## reaction Ru(C6H6)* + O* → Ru(cyclo[CCHCHCHCHCH])* + OH* on Ru(0001)
harmonic transition-state theory on r²SCAN+rVV10//rev-vdW-DF2 results
remark: the same calculation in rev-vdW-DF2 missed its lab check on barriers
base-10 logarithm of the per-site forward rate constant in s⁻¹ at 200 °C and unit coverages: -6.2
base-10 logarithm of the per-site forward rate constant in s⁻¹ at 300 °C and unit coverages: -3.0
base-10 logarithm of the per-site forward rate constant in s⁻¹ at 400 °C and unit coverages: -0.7
log10 of the site-normalized backward rate constant in s⁻¹ at unit coverages, 300 °C: 1.4

## gaseous ZnMe(CH2tBu), name: methyl(neopentyl)zinc
ωB97M-V//ωB97X-D3(BJ) results
C(2p) character of the hole left by vertical ionisation: 86 %
C(2s) character of the hole left by vertical ionisation: 6 %
fraction of the vertically ionized orbital outside the occupied free-atom shells: 4 %
RMS radius of the vertically ionized orbital: 2.2 Å

## the aqueous equilibrium [Fe(NH3)2(H2O)4]²⁺ + NH3 ⇌ [Fe(NH3)3(H2O)3]²⁺ + H2O
PBE0-D3(BJ)/SMD//B3LYP-D4 with no outer waters results
remark: the same calculation in ωB97M-V/SMD missed its lab check; the method's mean absolute error on like measurements is 8.8 log units
decadic logarithm of the complexation constant at 25 °C: 4.4

## wurtzite CoO(0001) with 5.7 bridging OH per nm² (a model of cobalt's native oxide), reaction HfCl4 → HfCl3* + Cl*, 1.40 nm² cell
rev-vdW-DF2//r²SCAN+rVV10 results
remark: not checked against measurements; this method nearly closes the oxide's gap
reaction energy before product desorption, relative to the separated reactants, with the surface annealed: -3.07 eV

## Ba-substituted perovskite SrTiO₃ (3 Ba on Sr sites per 4 formula units), lowest arrangement found, (001) film at +1% biaxial strain, space group Pmm2, pseudocubic axes a ≤ b
r²SCAN+rVV10 results
remark: not checked against measurements; for one orientation of the dopants; the cell is polar, so this may be a frozen ferroelectric's response; omits the quantum motion that keeps real SrTiO3 non-polar; includes local shifts around the defects
point-charge polarization with formal ionic charges: 23.6 μC cm⁻²

## vapor-phase B(SH)₃ splitting into neutral B(SH)₂ and SH fragments
r²SCAN-D4//ωB97X-D3(BJ) results
remark: not checked against measurements
bond dissociation energy (BDE) at 0 K: 4.09 eV

## fluorine substituting for oxygen in amorphous indium gallium oxide with In:Ga = 1:2, 3-fold O site, pre-defect distances 1.94/1.97 Å to Ga and 2.19 Å to In
HISS results
remark: a learned potential made the glass; not checked against measurements; one site in one model; includes a lasting rearrangement of the glass
charge-state transition level (+/-) under the CBM: -0.65 eV

## sigma-9 (114)[11̄0] symmetric tilt grain boundary in bcc Mo containing Au, one segregated atom for every 0.84 nm² of boundary
RPBE results
remark: the same calculation in r2SCAN missed its lab check
E_seg,min (from a bulk Mo substitutional site, negative if bound): -1.30 eV

## free pair of neutral fluorine and iron atoms, lowest-energy state found, zero impact parameter, as a function of c.m. collision energy
scalar-relativistic PBE0 results
remark: not checked against measurements
minimum internuclear distance at a collision energy of 1000 eV: 0.3916 Å
minimum internuclear distance at a collision energy of 3000 eV: 0.2454 Å

## intermediate IM2 in the Al-O bond-breaking reaction of HF₂⁻(aq) with the Al₂O₃ model cluster Al(OH)F(H₂O)-OAl(OH)₂(H₂O), 3 further explicit waters, etchant at 1 mol/L, a path on which the metal first binds the new group; at this point: with the bond whole and a new group other than water on the metal
B3LYP-D4/C-PCM results
Al–O(leaving group) distance: 1.948 Å

## gas-phase electron-impact dissociative ionization e + Se(NCO)₂ → Se(NCO)⁺ + NCO + 2e
ωB97M-V//ωB97X-D3(BJ) results
remark: not checked against measurements
thermochemical reaction threshold ΔE(0 K): 11.49 eV

## a shorted capacitor of tetragonal (P4mm) KNbO3 (001) between Al(001) electrodes, 16 cation planes thick, ending in NbO2 below and KO above, fcc Al strained to fit the film, abrupt single-domain model, polarized toward the top interface
PBEsol with a finer k-mesh on r²SCAN+rVV10 geometries results
remark: the same calculation in HSE06 missed its lab check; an electrode reconstructed; sensitive to the k-mesh; carriers spilled into the film in r2SCAN+rVV10, so barriers and fields reflect a pinned band edge, not the interface
E_C − E_F at the interface that the polarisation points away from: -0.33 eV
electron Schottky barrier height with polarization pointing toward the interface: -0.32 eV
Φ_p (P pointing away from the interface): 1.88 eV
Φ_p (P pointing toward the interface): 1.86 eV

## underdense amorphous InGaZnO₄ of density 5.53 g/cm³, Ga atom (bonded to 4 O; 3.95 Å from the defect) at interstitial H (charge +1; as a hydroxyl; nearest metals In at 2.6 Å, In at 2.7 Å, Zn at 2.8 Å, Zn at 3.0 Å and In at 3.1 Å)
LAK on r²SCAN geometries results
remark: such values missed their lab check; a learned potential made the glass
C_Q (e²qQ/h) of ⁷¹Ga: -21.3 MHz

## free pair of neutral oxygen and fluorine atoms, lowest-energy state found, zero impact parameter, as a function of c.m. collision energy
scalar-relativistic LDA results
remark: not checked against measurements; the basis may hold a barely bound electron too tightly
minimum internuclear distance at a collision energy of 30 eV: 0.754 Å

## a-HfO₂ (6.7 OH/nm²), reaction Ru(tmm)(CO)3 → Ru(tmm)(CO)2* + CO (Ru(tmm)(CO)3 = tricarbonyl(trimethylenemethane)ruthenium) at a full inhibitor layer of (dimethylamino)trimethylsilane (bound by SiMe3(NMe2) + H* → SiC3H9* + C2H7N; 2.5 per nm²), at a gas pressure of 10 Pa, in a 1.19 nm² simulation cell
transition-state theory on optB88-vdW//r²SCAN+rVV10 results
remark: not checked against measurements; a higher saddle may lie on the way; an unconfirmed saddle; one patch of a glass that a learned potential made; the separated products may be too high; with estimated vibrations
log10 of the site-normalized net reaction rate in s⁻¹ at 150 °C, with competing channels neglected: -25.6
log10 of the site-normalized net reaction rate in s⁻¹ at 250 °C, with competing channels neglected: -20.8
log10 of the site-normalized net reaction rate in s⁻¹ at 350 °C, with competing channels neglected: -17.5

## Gd–Sc co-doped polar o-phase HfO₂ (Pca2_1) with Gd on 3.12% and Sc on 3.12% of cation sites, compensated by vacancies on 1.56% of O sites, all stresses relaxed to zero, one SQS model Hf₃₀GdScO₆₃, homogeneous (not domain-wall) switching with polar and spacer layers swapped
DFT (LDA) results
remark: the same calculation in r2SCAN+rVV10 missed its lab check; another path to the same state is lower; real films switch at far lower fields
theoretical intrinsic coercivity from the steepest slope of the polarization-reversal path, forward: 22.3 MV/cm
E_c,int from the path's maximum slope, backward direction: 17.1 MV/cm

## orthorhombic Ta₃N₅, boron-on-tantalum substitution (B(Ta)), 8f position, 6-fold N coordination at mean distance 2.09 Å, μ_i set to the elemental phases
r²SCAN with HSE06 band edges results
remark: not checked against measurements
defect formation energy at mid-gap: 4.28 eV
stable charge state q at midgap E_F: 4 e

## fluorinated (010)-oriented beta-phase Ga₂O₃, fluorine areal density 11.6×10¹⁴ cm⁻², reaction Ga* + 3 F* + 2 HCOOH(g) → Ga vacancy + GaF(HCOO)2(g) + 2 HF(g) at a top Ga atom (originally bonded to 3 F and 2 O), 1.37 nm^2 surface supercell
ωB97M-V//r²SCAN+rVV10 results
remark: r2SCAN+rVV10 missed its lab check on which materials etch; the surface is metastable, as it has a lower form
overall reaction energy per removed atom: 4.34 eV

## an isolated pair of neutral Cs and Re atoms, lowest electronic state found, spin-unrestricted
scalar-relativistic r²SCAN results
net unpaired electron count at an internuclear distance of 0.4 Å: 0.00
net unpaired electron count at an internuclear distance of 0.45 Å: 0.00
net unpaired electron count at an internuclear distance of 0.5 Å: 0.00
net unpaired electron count at an internuclear distance of 0.6 Å: 2
net unpaired electron count at an internuclear distance of 0.8 Å: 0.00
net unpaired electron count at an internuclear distance of 0.9 Å: 0.00

## α-Al2O3 [R-3c], Ge on Al's site next to interstitial H, charge +1, spin 1/2, about C1 symmetry, nucleus: Al with 6 O at 1.83 to 1.99 Å, 3.45 Å from the atom with the most spin
r²SCAN on HSE06 geometries results
remark: this charge is never the stable one
quadrupole coupling constant C_Q(²⁷Al): -2.93 MHz
net unpaired spin inside the atomic Voronoi polyhedron: 0.005 electrons

## gaseous NH2, name: amino radical
ωB97M-V//ωB97X-D3(BJ) results
remark: not checked against measurements
VIE: 12.07 eV
electron affinity at the fixed neutral geometry: 0.66 eV
EA (adiabatic): 0.67 eV
vertical photodetachment energy of the anion: 0.66 eV

## third transition state in the aqueous cleavage of the Si-H bond of Si(OH)F2-H by OH⁻, 3 further explicit waters, etchant at 1 mol/L, associative path; at this point: 2 H transfers
ωB97M-V/SMD//B3LYP-D4 results
intrinsic atomic orbital partial charge on the central silicon atom: 2.03 e
IAO partial charge of the leaving hydrogen atom: -0.40 e

## pseudomorphic Pt on W(110), 1 monolayer
r²SCAN+rVV10 results
work function, φ: 4.83 eV
d_min between first-ML atoms and substrate W: 2.68 Å
QTAIM (Bader) charge per atom of the first layer: -0.48 e
abs(m_s) per atom in the topmost layer, Hirshfeld partitioning: 0.00 μ_B
ε_d − E_F (top layer): -2.98 eV

## the transition state of the gas-phase silylation SiH2I2 + Si2H6 → SiH3SiH2I + SiH3I, singlet path
ωB97X-D3(BJ) results
distance between the Si and I atoms of the bond being made: 2.91 Å
MBO of the forming Si–I bond: 0.42

## SiHCl2 adsorbed on Si-terminated PtSi(011) (axes b < a < c) precovered with 5.1 F per nm², cell cross-section 1.58 nm^2
optB88-vdW//rev-vdW-DF2 results
remark: the same calculation in rev-vdW-DF2 missed its lab check on clean surfaces
E_f [HCl(g)/SiH₄(g)/H₂(g) reference]: -2.16 eV
change in adsorption energy relative to the clean surface (positive = weaker binding): 0.56 eV

## reaction Nb(CH3O)5(g) + 2 SiH4(g) → NbSi2(s) + 5 CO(g) + 23/2 H2(g)
r²SCAN+rVV10//rev-vdW-DF2 results
remark: this method missed its lab check, putting depositions too far uphill
ΔE_elec of reaction: 10.36 eV
reaction Gibbs energy at 200 °C with all gaseous species at partial pressures of 1 bar: 0.32 eV
reaction Gibbs energy at 300 °C with all gaseous species at partial pressures of 1 bar: -1.36 eV
reaction Gibbs energy at 400 °C with all gaseous species at partial pressures of 1 bar: -3.06 eV

## amorphous Si2N2O with 1.7 NH2, 3.4 OH and 3.4 NH per nm², etch step (*O)SiF3 + HF(g) → *OH + SiF4(g) (HF breaking the last Si-O back bond; once the site has reacted with 2 HF; the site also has a dative bond to *NH2), at the Si that starts bonded to F at 1.64, F at 1.64, F at 1.67, N at 1.75 and O at 1.77 Å, whose 1.77 Å bond breaks, 1.18 nm² cell
rev-vdW-DF2//r²SCAN+rVV10 results
remark: not checked against measurements; one patch of a glass that a learned potential made; one site of one small amorphous model; the reference surface relaxed to a lower form; the surface is metastable, as it has a lower form
adsorption energy E_ads before reaction (negative = exothermic): -0.68 eV
rxn energy (sep. reactants → sep. products, best site found): -0.45 eV

## fragmentation of adsorbed SiCl₂N(CH₃)₂ into N(CH₃)₂ and SiCl₂ adspecies on Si-terminated CoSi₂(111)
rev-vdW-DF2 results
transition-state N–Si bond length for the bond being broken: 2.90 Å
ν‡ (magnitude of the imaginary frequency, fixed slab): 91 cm⁻¹
net Bader charge on the adsorbate in the activated complex: -0.62 e
zero-point energy correction to the forward activation energy: -0.05 eV

## gas-phase electron–BrF₄ collision process yielding the BrF₃⁺ fragment ion, a neutral F atom and 2 free electrons
PBE0-D3(BJ)//ωB97X-D3(BJ) results
remark: not checked against measurements
thermochemical reaction threshold ΔE(0 K): 13.12 eV

## reaction Ir(MeCp)(chd)* → Ir(cyclo[C(CH2)CHCHCHCH])(chd)* + H* on Ir(111) precovered with 7.4 O per nm², 1.61 nm² cell, chd: 1,3-cyclohexadiene
r²SCAN+rVV10//rev-vdW-DF2 results
remark: the same calculation in rev-vdW-DF2 missed its lab check on clean surfaces' barriers; an adsorbed state may be short-lived; the barrier may be too high, as the path starts above the reactants' lowest state
forward activation barrier from the adsorbed reactant: 1.08 eV

## SiH₃F/MoSi₂(101̄1) (hexagonal phase, Si termination)
r²SCAN+rVV10//rev-vdW-DF2 results
remark: the same calculation in rev-vdW-DF2 missed its lab check
ΔE_ads (negative for stable adsorption): -0.26 eV
E_f [HF(g)/SiH₄(g)/H₂(g) reference]: -1.42 eV

## a shorted capacitor of wurtzite Al0.67Sc0.33N (0001) between Al(111) electrodes, 8 cation planes thick, ordered alloy with zigzag chains of the rarer cation, fcc Al strained to fit the film, abrupt single-domain model, with 1/3 N added for each outermost cation at its top interface, polarized toward the top interface, planes counted from the interface that the polarization points away from
r²SCAN+rVV10 results
remark: not checked against measurements; an electrode reconstructed
out-of-plane polar cation–anion displacement in cation layer 7: 0.49 Å
out-of-plane polar cation–anion displacement in cation layer 8: 0.53 Å